Simulation summary

We ran r2SCAN ΔSCF on r2SCAN+rVV10 geometries on an F atom (bonded to C of the surface) of reacted XeF2 (split into Xe (with no bond to the surface), CH3F (with CH3 from the slab, with no bond to the surface) and F (on Si)) on amorphous SiO$_2$ surface with Si-CH$_3$ species at an areal density of 4.1 nm⁻² (surface coverage 0.69 nm⁻²) (remark: not checked against measurements; one small patch, and a learned potential made the glass; other products may be lower) and found that its core-level F 1s binding-energy shift (relative to F bonded to Xe in gaseous XeF2) is -0.01 eV, its initial-state part of the F 1s shift (relative to F bonded to Xe in gaseous XeF2) is -0.50 eV and its final-state (screening) part of the F 1s shift (relative to F bonded to Xe in gaseous XeF2) is 0.49 eV.
We ran r2SCAN ΔSCF on r2SCAN+rVV10 geometries on an F atom (bonded to C; one of 2 alike) of intact adsorbed CHF3 on pristine α-Al$_2$O$_3$(0001) (surface coverage 0.73 nm⁻²) (remark: not checked against measurements) and found that its core-level F 1s binding-energy shift (relative to F bonded to C in gaseous CHF3) is -0.15 eV, its initial-state part of the F 1s shift (relative to F bonded to C in gaseous CHF3) is 0.91 eV and its final-state (screening) part of the F 1s shift (relative to F bonded to C in gaseous CHF3) is -1.06 eV.